DFT results

## adsorbate-free Ru(0001), surface Ru atom (bonded to 9 Ru, and to Cl of the adsorbate; level with the adsorbate-free surface's top heavy atom; one of 9 alike) beside reacted GeCl4 (split into ClGe (on Ru) and 3 × Cl (on Ru)), 0.99 nm⁻² coverage
r2SCAN ΔSCF on r2SCAN+rVV10 geometries results
remark: its lab check passed, but had no case like this; other products may be lower
core-level Ru 3d5/2 binding energy (from the Fermi level, calibrated to one measured line): 279.75 eV
core-level Ru 3d5/2 binding-energy shift (relative to the substrate's own line): -0.25 eV
initial-state part of the Ru 3d5/2 shift (relative to the substrate's own line): -0.19 eV
final-state (screening) part of the Ru 3d5/2 shift (relative to the substrate's own line): -0.06 eV